Simulation summary

When CHCHCHCHC* → CCHCHCHC* + H* on Ru(10-11) is calculated with r2SCAN+rVV10//rev-vdW-DF2 (remark: the same calculation in rev-vdW-DF2 missed its lab check), the activation barrier from the adsorbed reactant is 0.41 eV.

When InP [F-43m] (in shear on (111) along [1-10], other stresses relaxed) is calculated with DFT-r2SCAN (remark: not checked against measurements), the engineering shear strain at the peak stress is 31.5 %.

When the electron-induced dipolar dissociation of gaseous NbO(NH2) into NbO⁺ and NH2⁻ is calculated with CCSD(T)//ωB97X-D3(BJ) (remark: not checked against measurements; some of this molecule's thresholds have a large triples correction), the thermochemical threshold energy at 0 K is 10.09 eV.

We ran DFT-r2SCAN on a chlorine dopant on a nitrogen site in rock-salt ZrN (remark: not checked against measurements) and found that its relaxation volume is 11.8 Å³, its slope of the formation energy with tensile biaxial strain in the (001) plane is -305 meV/% and its slope of the formation energy with tensile strain under uniaxial stress along [100] is -126 meV/%.

We ran ωB97M-V//ωB97X-D3(BJ) on the gas-phase dissociation AlMe3(C2H4)⁺ → AlMe2(C2H4)⁺ + CH3 (remark: not checked against measurements) and found that its dissociation energy at 0 K is 0.57 eV.

When the reaction [C4H9O3P]H* + Hf(NMe2)4 → [C4H9O3P]Hf(NMe2)3* + HNMe2 (Hf(NMe2)4 = tetrakis(dimethylamido)hafnium) at a full inhibitor layer of butylphosphonic acid (bound by BuPO3H2 + OH* → PC4H10O3* + H2O; 5.4 per nm²) on amorphous Al2O3 with 7.2 OH/nm² (cell footprint 1.11 nm², gas pressure set to 10 Pa) is calculated with transition-state theory on r2SCAN+rVV10 (remark: not checked against measurements; from a constrained structure, not a true saddle; one patch of a glass that a learned potential made; the reference layer relaxed to a lower form; the slab has a lower form; the top may be a constrained point on the way into the layer; with estimated vibrations), the Arrhenius activation energy of the reaction from the adsorbed state (250 °C) is 1.08 eV, the log10 of the prefactor of the reaction from the adsorbed state in s⁻¹ (250 °C) is 9.9, the log10 of the rate constant of the reaction from the adsorbed state in s⁻¹ (250 °C) is -0.5 and the log10 of the reaction probability per collision (250 °C) is -14.3.

When the reaction SiI2CH3* → SiICH3* + I* on Si-terminated TaSi2(10-12) is calculated with harmonic transition-state theory on r2SCAN+rVV10//rev-vdW-DF2 (remark: the same calculation in rev-vdW-DF2 missed its lab check on barriers; the surface itself rearranges), the log10 of the backward rate constant in s⁻¹ (300 °C, per site at unit coverages) is 7.9.

We ran rev-vdW-DF2 on the Rh(CH2CHCH2)2* + H* → Rh(CH2CHCH2)* + CH3CHCH2* step on the (110) surface of RhAl with mixed Al/Rh termination (remark: this method puts whole depositions too far uphill) and found that its reaction energy (each species adsorbed separately) is 0.21 eV.

We ran r2SCAN+rVV10 on SiCl4 on θ = 0.5 ML O (threefold hollows, 2×1) on Mo(110) (molecularly adsorbed at 0.89 per nm²) (remark: at best metastable, as a reacted form is lower in r2SCAN+rVV10) and found that its deformation energy of the surface is 0.00 eV, its deformation energy of the adsorbate is 0.01 eV, its interaction energy of the deformed adsorbate and surface is -0.56 eV, its nonlocal dispersion term of the adsorption energy is -0.42 eV, its zero-point energy change on adsorption is 0.01 eV and its highest harmonic wavenumber of the adsorbate is 621 cm-1.

When an anatase cell of 8 TiO2 units with calcium replacing 1 of the titanium atoms and 2 H in the interstices (lowest in energy of the arrangements tried, relaxed to σij = 0, P1 space group, ideal anatase frame with a ≤ b, one domain, fixed-strain response at 0 K) is calculated with DFT-PBEsol (remark: the same calculation in r2SCAN+rVV10 missed its lab check; the cell is polar, so this may be a frozen ferroelectric's response), the lowest principal static permittivity is 22.9, the middle principal static permittivity is 37.1 and the highest principal static permittivity is 46.7.

We ran LAK ΔSCF on r2SCAN geometries on an O atom (of a hydroxyl; neighbours Zn at 1.98 Å (which has 4 O), Zn at 1.99 Å (5 O), In at 2.13 Å (5 O); H at 1.030 Å; 1.03 Å from the defect) at interstitial H (charge +1; as a hydroxyl; nearest metals Zn at 2.4 Å, Zn at 2.5 Å, Zn at 2.6 Å, Ga at 2.6 Å and In at 2.6 Å) in amorphous InGaZnO4 (cooled at 270 K/ps) (remark: a learned potential made the glass; without the cell's charged background, about 0.2 eV higher per unit of positive charge) and found that its core-level O 1s binding-energy shift (relative to its element's mean in the defect-free film) is 0.99 eV.

When a pair made of a silicon antisite on the carbon site and interstitial fluorine in 4H-SiC (polytype 4H, defect charge -1, C position with 4-fold Si coordination at 1.88-1.90 Å) is calculated with DFT-r2SCAN (remark: such values missed their lab check; the frozen core may make Si's shifts 10 to 20% too large), the initial-state Si 2p binding-energy shift from the perfect crystal (one atom 1.1 Å from the defect's centre) is -3.21 eV, the initial-state Si 2p binding-energy shift from the perfect crystal (one atom 1.8 Å from the defect's centre) is -0.94 eV, the initial-state Si 2p binding-energy shift from the perfect crystal (mean over 2 atoms 2.2 Å from the defect's centre) is -0.98 eV, the initial-state Si 2p binding-energy shift from the perfect crystal (mean over 2 atoms 2.7 Å from the defect's centre) is -0.15 eV, the initial-state Si 2p binding-energy shift from the perfect crystal (one atom 3.0 Å from the defect's centre) is -0.25 eV and the initial-state Si 2p binding-energy shift from the perfect crystal (one atom 3.2 Å from the defect's centre) is -1.08 eV.

When the third intermediate in the aqueous cleavage of the Si-O bond of Si(OH)2-O in the ring Si(OH)2O(SiH2O)4 (a cluster model of SiO2) by HF with H3O⁺ (3 further explicit waters, etchant at 1 mol/L, its parts already together, associative path; at this point: adduct) is calculated with B3LYP-D4/C-PCM, the Si-O distance (bond to the leaving group) is 1.898 Å, the Si-F distance (new bond) is 1.690 Å and the angle between the new bond and the bond to the leaving group is 178 degrees.

When an N dangling bond (backed by three Ga) near the interface of SiO2 on the polar faces of GaN (1.0 Å into the GaN from interface 2, the N face, (000-1), of GaN against SiO2, total charge 0, reaction: N• + H2 → N-H + H) is calculated with r2SCAN+rVV10 (remark: one path at one site in one model; the products have a lower arrangement; not checked against measurements), the energy of the final state relative to the neutral dangling bond alone and H2 in the gas is 0.06 eV.

When the etch step (*Si)2CF2 + HF(g) → (*Si)CHF2 + *SiF (HF breaking the C-Si back bond; once the site has reacted with 1 F2; C in place of the reacting Si atom) on silicon (100) surface in the 2×1 reconstruction with one fluorine atom at each end of every dimer (lateral cell size: 1.18 nm²) is calculated with transition-state theory on RPBE//r2SCAN+rVV10 (remark: r2SCAN+rVV10 missed its lab check on barriers), the log10 of the rate of crossing the barrier in s⁻¹ (from the gas at 1 Torr, per free site, 25 °C) is -31.9, the log10 of the rate of crossing the barrier in s⁻¹ (from the gas at 1 Torr, per free site, 250 °C) is -16.9 and the log10 of the rate of crossing the barrier in s⁻¹ (from the gas at 1 Torr, per free site, 600 °C) is -8.8.

When an isolated B⁰–Ar⁰ atom pair (for the lowest-energy unrestricted determinant found) is calculated with scalar-relativistic LDA (remark: unlike r2SCAN's), the net number of unpaired spins (0.25 Å apart) is 1 and the net number of unpaired spins (0.7 Å apart) is 1.